First-principles data

According to r²SCAN, a (110) surface slab of TiTaMn (about 11 Å thick, with Fe for the outermost Mn) has an average DOS within approximately ±0.2 eV of the Fermi level of 0.729 states/eV per atom.